First-principles data

Compound & Space group & Case & Theory & Remark & Surface energy [J/m2] \\
\hline
Ru$_2$Cu$_3$Al$_5$ & C2/m & (1 1 0) surface, thickness t = 4.0 Å & BLYP & doubtful: it includes the strain energy of another functional's geometry & 1.29 \\